Calculated properties

| compound | system | method | remark | stable charge across the gap of Si [e] |
|---|---|---|---|---|
| Si dangling bond (backed by three Si) with added F near the interface of nitrided SiO2 on Si(001) | distance from interface 1 into the Si: 1.4 Å | HISS | one site in one model; shallow levels aren't counted; a lower structure may be missing | 0.00 |